DFT results

Compound & System & Method & Remark & Activation energy from the adsorbed state [eV] & Relative energy of the transition state, with the separated reactants as zero [eV] & Reverse barrier height referenced to the adsorbed products [eV] & max_(i<j) (E$_j$ − E$_i$) along the reaction path, including desorption [eV] \\
\hline
F-covered α-cristobalite SiO$_2$(101), 4.9 F per nm² & ligand transfer F* + SnCl2 → Cl* + SnFCl, which hands Cl to a top Si atom (originally bonded to 3 O and 1 F), simulation cell with a 1.63 nm² cross-section parallel to the surface & ωB97M-V//r2SCAN+rVV10 & r2SCAN+rVV10 missed its lab check on barriers; a lower path may exist & 1.25 & 0.68 & 0.48 & 1.31 \\